rev-vdW-DF2 predicts that adsorbed N₂ on Mo(110) with preadsorbed B at 23.2 atoms/nm² (1.12 nm² cell) has an adsorbate net charge from Bader charge analysis of -2.71 e, a work function shift upon adsorption of -0.21 eV and a maximum harmonic vibrational wavenumber of the adsorbate of 1007 1/cm.
rev-vdW-DF2 predicts that atomic O adsorbed on Rh(211) precovered with 16.9 O per nm² (1.07 nm² cell) (remark: the surface itself rearranges; an adsorbed state may be short-lived; the layer has a lower arrangement that the search missed; may include a further rebuilding of the surface; the layer is metastable) has an adsorbate net charge from Bader charge analysis of -0.70 e, a work function shift upon adsorption of -0.10 eV and a maximum harmonic vibrational wavenumber of the adsorbate of 504 1/cm.
rev-vdW-DF2 predicts that SiF₂CH₃ adsorbed on (112)-oriented, Si-terminated tetragonal MoSi₂ after prior adsorption of 14.5 F atoms/nm² (1.24 nm² cell) (remark: the surface itself rearranges; the layer rearranges into a higher form than its reference, and a lower one may exist; an adsorbed state may be short-lived; the layer has a lower arrangement that the search missed; may include a further rebuilding of the surface) has an adsorbate net charge from Bader charge analysis of 0.24 e, a work function shift upon adsorption of -0.25 eV and a maximum harmonic vibrational wavenumber of the adsorbate of 3075 1/cm.
r2SCAN+rVV10 gives HfCp(NMe2)3 adsorbed on bare Ru(0001) (coverage 0.99 per nm², intact) a Q_Bader(adsorbate), net of -0.04 e and a Δφ upon adsorption of -2.06 eV.
r2SCAN+rVV10 predicts that iPrOH adsorbed on bare monoclinic HfO2(-111) (coverage 0.76 per nm², intact) has a Q_Bader(adsorbate), net of 0.00 e and a shift in the local vacuum level above the surface upon adsorption of -0.53 eV.
r2SCAN+rVV10 gives trimethyl(pyrrolidino)silane adsorbed on bare Cu(111) (coverage 0.67 per nm², intact) a Q_Bader(adsorbate), net of 0.01 e and a Δφ upon adsorption of -1.00 eV.
r2SCAN+rVV10 gives HfCp(NMe2)3 adsorbed on bare α-quartz SiO2(0001), closed by siloxane bridges (coverage 0.70 per nm², intact) a Q_Bader(adsorbate), net of 0.02 e and a shift in the local vacuum level above the surface upon adsorption of -0.01 eV.
rev-vdW-DF2 gives RuH(PF₃)₄ adsorbed on Ru/Si-terminated CsCl-type RuSi(110) (remark: some starts fell apart, so it may be short-lived) an adsorbate net charge from Bader charge analysis of -0.15 e, a work function change upon adsorption at one adsorbate per 1.7 nm² of -0.12 eV and a maximum harmonic vibrational wavenumber of the adsorbate of 1293 1/cm.
rev-vdW-DF2 gives SiHOCH(CH2N(CH3)2)(CH3) adsorbed on Ni/Si-terminated NiSi(010) (axes b < a < c) an adsorbate net charge from Bader charge analysis of -0.04 e, a work function change upon adsorption at one adsorbate per 1.16 nm² of -1.11 eV and a maximum harmonic vibrational wavenumber of the adsorbate of 3068 1/cm.
r2SCAN+rVV10 predicts that C2H2 adsorbed on Si(100)-(2×1), with one H on each dimer atom (coverage 0.85 per nm², intact) (remark: at best metastable, as a reacted form is lower in r2SCAN+rVV10; some Bader basins are ill defined) has a Q_Bader(adsorbate), net of 0.00 e.
rev-vdW-DF2 gives the Ni(CH₃N(CH₂)CH₂CH₂N(CH₃)CH₃)Cl₂ adsorbate on the (Al,Ni)-terminated NiAl(110) slab (remark: some starts fell apart, so it may be short-lived) an adsorbate net charge from Bader charge analysis of -2.18 e, a work function change upon adsorption at one adsorbate per 1.64 nm² of -0.99 eV and a maximum harmonic vibrational wavenumber of the adsorbate of 3059 1/cm.
rev-vdW-DF2 gives adsorbed cyclo-CH₂CH₂CH₂CHCHCH on the (111) surface of iridium an adsorbate net charge from Bader charge analysis of 0.01 e, a work function change upon adsorption at one adsorbate per 1.03 nm² of -1.22 eV and a maximum harmonic vibrational wavenumber of the adsorbate of 2998 1/cm.